Computed values

1. Mn3Pt2Si in I-42d: PBE lattice parameter a 8.007 Å, unit cell dimension c 11.34 Å
2. rock-salt CaS in Fm-3m: r2SCAN lattice parameter a 5.704 Å, density 2.582 g/cm3, ⟨dNN⟩ 2.852 Å, shortest S nearest-neighbour distance 2.852 Å, distance from sulfur to the furthest atom in its first coordination sphere 2.852 Å [measured: a = 5.69 Å (cubic), density 2.59 g/cm³ (oldhamite, calculated from X-ray cell)]
3. CoPt3Cu3 in Imm2: PBEsol lattice parameter a 2.664 Å, unit-cell edge length b 3.683 Å, unit cell dimension c 18.61 Å, density 15.18 g/cm3, ⟨dNN⟩ 2.500 Å, shortest Co nearest-neighbour distance 2.470 Å
4. LiMg14BiO16 in P4/mmm, +1% biaxial strain in the (001) plane: PBEsol lattice parameter a 8.669 Å, unit cell dimension c 4.289 Å, density 4.184 g/cm3, ⟨dNN⟩ 2.068 Å, shortest Li nearest-neighbour distance 2.144 Å, distance from lithium to the furthest atom in its first coordination sphere 2.222 Å
5. HfN2Zr in P-6m2: PBEsol lattice parameter a 3.142 Å, unit cell dimension c 5.412 Å, density 10.69 g/cm3, ⟨dNN⟩ 2.256 Å, shortest N nearest-neighbour distance 2.250 Å, distance from nitrogen to the furthest atom in its first coordination sphere 2.276 Å
6. RuNiCuAl in P4mm: PBEsol lattice parameter a 2.915 Å, unit cell dimension c 5.665 Å, density 8.632 g/cm3, ⟨dNN⟩ 2.473 Å, shortest Ru nearest-neighbour distance 2.542 Å, distance from ruthenium to the furthest atom in its first coordination sphere 2.915 Å
7. Mo2N3Ti in P-3m1, under an applied pressure of 1.5 GPa: PBEsol lattice parameter a 2.951 Å, unit cell dimension c 7.643 Å, density 8.117 g/cm3, ⟨dNN⟩ 2.107 Å, ⟨dNN⟩ (Ti site, 6-fold coordination) 2.068 Å
8. Ni3O4Zn in Pm-3n: PBE lattice parameter a 5.356 Å, density 6.604 g/cm3, ⟨dNN⟩ 1.947 Å
9. Ge3Si3N8 in Imm2: r2SCAN lattice parameter a 5.631 Å, unit-cell edge length b 5.654 Å, unit cell dimension c 7.981 Å, density 5.414 g/cm3, ⟨dNN⟩ 1.853 Å, shortest Si nearest-neighbour distance 1.790 Å
10. 1T-HfS2 in P-3m1, +1% uniaxial strain along [1-100]: PBE+D3(BJ) lattice parameter a 3.624 Å, unit cell dimension c 5.746 Å, density 6.202 g/cm3, ⟨dNN⟩ 2.536 Å, shortest Hf nearest-neighbour distance 2.536 Å, distance from hafnium to the furthest atom in its first coordination sphere 2.544 Å [measured: unstrained HfS2 (CdI2 type, P-3m1): a = 3.62, c = 5.82 Å; unstrained HfS2 (hexagonal, P-3m1): density 6.03 g/cm³ (theoretical density)]
11. AlN8ScY6 in P2/m: PBEsol lattice parameter a 5.815 Å, unit-cell edge length b 3.340 Å, unit cell dimension c 11.03 Å, density 5.643 g/cm3, ⟨dNN⟩ 2.339 Å, conventional-cell β 99.78 °
12. Li2RhScO4 in P-3m1: PBEsol lattice parameter a 3.166 Å, unit cell dimension c 11.05 Å, density 3.906 g/cm3, ⟨dNN⟩ 1.846 Å, shortest O nearest-neighbour distance 1.766 Å, distance from oxygen to the furthest atom in its first coordination sphere 1.769 Å